First-principles data

r²SCAN predicts that Hf3Ni3PdAs4 (hafnium nickel palladium arsenide) [Pm] has a shear modulus G of 66.5 GPa, a Young modulus of 173 GPa, a Poisson's ratio of 0.30, a D_calc of 10.4 g cm⁻³, a bulk modulus of elasticity of 144 GPa and a universal anisotropy factor AU of 0.13.